HISS run on H interstitial in amorphous In-Ga-Sn-O (In:Ga:Sn = 4:1:1), average of all samples (remark: a learned potential made the glass; not checked against measurements; some of its traps are shallow in r2SCAN, and may ionise in a larger cell) finished: transition level below conduction band (+1/-1, between each charge's most stable site) = -0.51 eV
HISS run on cubic diamond (C), substitutional Ag dopant, net magnetization 2 μB (q = -1), 1 μB (q = -2) (remark: the spin is unsure) finished: mass-weighted displacement ΔQ between the charge states (-1/-2) = 0.85 amu^½ Å, largest displacement of an atom between the charge states (-1/-2) = 0.07 Å